Calculated properties

Calculations on CH₃CH₂OH* dissociation into CH₃CHOH* + H* on the Mo(110) surface at an acac coverage of 2.3 nm⁻² (1.75 nm² cell, acac: acetylacetonate) with harmonic transition-state theory on optB88-vdW//rev-vdW-DF2 (remark: the same calculation in rev-vdW-DF2 missed its lab check on clean surfaces' barriers; the layer has a lower arrangement that the search missed) yield a log10 k_f(200 °C) in s⁻¹ of 1.8, a log10 k_f(300 °C) in s⁻¹ of 3.7, a log10 k_f(400 °C) in s⁻¹ of 5.0 and a log10 of the backward rate constant in site⁻¹ s⁻¹ at 300 °C and unit coverages of 5.1.